{"formula": "Cs2TlYF6", "sg": "#225", "xc": "r2SCAN shifted to the HSE06 gap", "absorption threshold for vertical transitions at α = 10 μm⁻¹ [eV]": 6.30, "coefficient of direct absorption for 589 nm light [per μm]": 0.00, "ideal solar cell efficiency for a 0.5 μm thick absorber with direct absorption only [%]": 0.0}
{"formula": "Ca3CoN3", "sg": "#176", "xc": "DFT (r2SCAN)", "band-gap shift per unit pressure [meV/GPa]": -13.8, "calculated V(dE_g/dV) [eV]": 1.16, "calculated direct band gap deformation potential ∂Eg,dir/∂ln V [eV]": 1.16, "fractional change in magnetic moment per fractional change in volume": 0.20, "bulk modulus [GPa]": 84.1}
{"formula": "C30H18O6", "sg": "P-1", "xc": "r2SCAN + spin-orbit coupling", "spin-splitting energy ΔE (VB) [meV]": 0.00, "coefficient α of the SOC-induced valence-band spin splitting [eV Å]": 0.00, "spin splitting of the conduction band [meV]": 0.00, "spin-splitting coefficient αCB [eV Å]": 0.00}
{"formula": "wurtzite-derived Zn3MoN4", "xc": "hybrid DFT (HSE06)", "calculated bandgap energy [eV]": 3.3}
{"formula": "LiAg2NpS4", "sg": "#10", "xc": "DFT (r2SCAN)", "ωp [eV]": 0.35, "√⟨v_F²⟩ [×10⁵ m/s]": 1.49, "figure of merit ρ0λ [×10⁻¹⁶ Ω m²]": 678, "plasma frequency along the direction where it is lowest [eV]": 0.25, "largest principal plasma frequency [eV]": 0.48, "ρλ along the most favorable axis [×10⁻¹⁶ Ω m²]": 386}
{"formula": "CsZn2InCl6", "sg": "C2/c", "xc": "r2SCAN+rVV10", "EFG tensor eigenvalue Vzz for Cs [×10²¹ V/m²]": 6.19, "quadrupole asymmetry parameter for cesium": 0.05, "absolute value of eQV_zz/h at the cesium nucleus [MHz]": 0.513, "frequency of the uppermost Cs NQR line [MHz]": 0.110, "EFG tensor eigenvalue Vzz for Zn [×10²¹ V/m²]": 3.86, "quadrupole asymmetry parameter for zinc": 0.91}
{"formula": "SrCaCr(PO4)2", "sg": "#2", "xc": "r2SCAN+U", "fractional change in magnetic moment per fractional change in volume": 0.37, "bulk modulus [GPa]": 73.4}
{"formula": "RuIr5", "sg": "#123", "xc": "DFT (r2SCAN)", "E_f [eV per atom]": 0.0}
{"formula": "Y2HfFe9", "sg": "R-3m", "xc": "DFT (r2SCAN)", "remark": "metallic, and in good metals electrons carry most of the heat", "ratio of bulk modulus to shear modulus": 2.21, "longitudinal sound velocity [km/s]": 4.93, "S-wave velocity VS [km/s]": 2.62, "average sound speed v_avg [km/s]": 2.93, "TD [K]": 352, "minimum lattice thermal conductivity κ_min [W/m-K]": 0.92}
{"formula": "Cs2MoO2S2", "sg": "#15", "xc": "r2SCAN+rVV10 shifted to the HSE06 gap", "index of refraction at 589 nm approximately perpendicular to the bc-plane": 1.97, "refractive index at 589 nm for light polarized along b": 2.10, "index of refraction at 589 nm for light polarized 4° from the c-axis": 2.34}
{"formula": "La2RuAl", "sg": "#8", "case": "99Ru Mössbauer spectrum", "xc": "DFT (r2SCAN)", "δ(Ru) relative to metallic Ru [mm/s]": 0.11, "ruthenium nuclear quadrupole coupling e²Qq [mm/s]": -1.17, "EFG tensor eigenvalue Vzz for Ru [×10²¹ V/m²]": -15.1, "quadrupole asymmetry parameter for ruthenium": 0.45}
{"formula": "calcium monophosphide (CaP)", "sg": "#187", "xc": "DFT (r2SCAN)", "mh* (ab plane) [m_e]": 0.70, "hole effective mass along c [m_e]": 0.45}
{"formula": "CaCl2·2H2O", "sg": "#60", "xc": "r2SCAN+rVV10", "C11 [GPa]": 35.7, "C12 [GPa]": 17.1, "C13 [GPa]": 9.9, "C22 [GPa]": 24.1, "C23 [GPa]": 7.8, "C33 [GPa]": 34.4}
{"formula": "CoCr2GeO6", "sg": "R3", "xc": "r2SCAN+U", "magnetic moment [μB per atom]": 0.3}
{"formula": "Ca2Ag5Zn12", "sg": "R-3m", "xc": "DFT (r2SCAN)", "hyperbolic spectral bandwidth Δ(ħω) [eV]": 0.00, "mean imaginary part of the interband dielectric function from 800 to 2500 nm": 69}
{"formula": "Y2AuGe3", "sg": "Fmmm", "xc": "DFT (r2SCAN)", "reflectivity at 450 nm [%]": 50, "reflectivity at 550 nm [%]": 57, "reflectivity at 633 nm [%]": 54, "reflectivity at 650 nm [%]": 54}
{"formula": "RbCuRuF6", "sg": "#15", "xc": "DFT (r2SCAN)", "energy above the ground-state hull [meV per atom]": 41, "cohesive energy Ec [eV per atom]": 3.95, "density [g/cm3]": 4.32}
{"formula": "Y2Ag3AuAl4", "sg": "#115", "xc": "DFT (r2SCAN)", "real permittivity ε′ at 633 nm": -5.4, "imaginary part of the dielectric function at 633 nm": 7.7}
{"formula": "Mg3Zn2", "sg": "#71", "xc": "DFT (r2SCAN)", "C11 [GPa]": 110, "C12 [GPa]": 37.8, "C13 [GPa]": 20.9, "C22 [GPa]": 85.9, "C23 [GPa]": 37.0, "C33 [GPa]": 85.7}
{"formula": "strontium hafnium sulfide (SrHfS3)", "sg": "#161", "xc": "DFT (r2SCAN)", "mean atoms-in-molecules (AIM) charge on Sr [e]": 1.59, "mean atoms-in-molecules (AIM) charge on Hf [e]": 2.27, "mean atoms-in-molecules (AIM) charge on S [e]": -1.29}
{"formula": "CaB5O8(OH)·H2O", "sg": "#14", "xc": "r2SCAN+rVV10", "G-modulus [GPa]": 30.1, "E [GPa]": 75.8, "ν": 0.26, "density [g/cm3]": 2.39, "bulk modulus [GPa]": 46.8, "universal elastic anisotropy index": 7.3}
{"formula": "CsIrZnH6", "sg": "#149", "xc": "DFT (r2SCAN)", "mh* (ab plane) [m_e]": 1.2, "hole effective mass along c [m_e]": 3.3}
{"formula": "tricalcium arsenate (Ca3(AsO4)2)", "sg": "#166", "xc": "DFT (r2SCAN)", "C11 [GPa]": 159, "C12 [GPa]": 61.7, "C13 [GPa]": 73.7, "C33 [GPa]": 254, "C44 [GPa]": 3.5, "C14 [GPa]": 8.9}
{"formula": "Cs2ReI2Br4", "sg": "#139", "xc": "r2SCAN+rVV10", "mh* (ab plane) [m_e]": 2.7, "hole effective mass along c [m_e]": 2.2}